{"formula": "Ta2PtAl3", "sg": "P63/mmc", "xc": "DFT-PBEsol", "elastic constant C33 [GPa]": 372.0, "elastic constant C44 [GPa]": 111.6, "polycrystalline Poisson's ratio ν (Hill average)": 0.249, "v_L (polycrystal) [km s⁻¹]": 5.445, "polycrystalline transverse sound velocity [km s⁻¹]": 3.149, "Θ_D (elastic) [K]": 419.6}